According to DFT (r2SCAN), K2MgSnO4 in P2/m has a formation enthalpy of -2.06 eV/atom. At the r2SCAN+rVV10 level, the rubidium gold fluoride RbAuF6 in R-3, #148 shows an average volume per atom of 15.1 Å3/atom. According to r2SCAN0, Cs1 F6 He2 P1 in Fm-3m, #225 has a formation enthalpy of -2.49 eV/atom. According to r2SCAN+rVV10, tantalum disilicide in Cmcm, #63 has a net magnetic moment μ of 0.00 Bohr magnetons per atom.